First-principles data

Compound	Symmetry	System	Functional	Remark	γ_surf [J m-2]
lautite (CuAsS)	Pnma	(001) surface, 10.9 Å film	DFT (r2SCAN)	doubtful: it includes the strain energy of another functional's geometry	1.0
LiFeAs	P4/nmm	(100) surface, 3.8 Å film	DFT-PBEsol	doubtful: it includes the strain energy of another functional's geometry	1.3
AuAgSSe	R3m, no. 160	(11-20) slab, 6.0 Å thick film	DFT-PBEsol	doubtful: it includes the strain energy of another functional's geometry	0.2
CsGeBr₂Cl	Cm, no. 8	(010) slab, 4.0 Å thick film	rSCAN	doubtful: it includes the strain energy of another functional's geometry	0.1
ordered WGe₀.₅Si₀.₅	P-6m2, no. 187	(11-20) slab, 4.7 Å thick film	DFT-PBEsol	-	2.2
Cu₂Ca₃O₄Cl₂	I4/mmm, no. 139	(101) slab, 11.5 Å thick film	DFT (r2SCAN)	doubtful: it includes the strain energy of another functional's geometry	1.0
Ag₂ScLi₂	C2/m, no. 12	(110) slab, 3.5 Å thick film	DFT-PBEsol	-	1.0
BiInNi₂	Pmn2₁, no. 31	(100) slab, 4.0 Å thick film	DFT-PBEsol	-	0.9